DFT results

FeCuAl2 (P4/mmm) | r2SCAN | partial DOS of Fe 3d states at E$_{F}$ per eV and Fe atom: 0.91 | partial DOS of Cu 3d states at E$_{F}$ per eV and Cu atom: 0.070 | partial DOS of Al 3p states at E$_{F}$ per eV and Al atom: 0.24